* TaNb3P2N2 in Pm, monoclinic: revTPSS (remark: doubtful: it includes the strain energy of another functional's geometry) energy relative to the composition-weighted average of TaNb3N4 and TaNb3P4 in their Pmm2 forms 144.7 meV atom⁻¹